Simulation summary

When B1 CsCl (+1% (001) biaxial strain) is calculated with GGA-PBEsol, the strain energy Es is 0.743 meV per atom and the average in-plane stress (tensile positive) is 0.349 GPa.

When BaPbSn2O6 (Amm2) (+0.8% biaxial strain in the (001) plane) is calculated with GGA-PBE, the strain energy Es is 1.400 meV per atom and the average in-plane stress (tensile positive) is 2.084 GPa.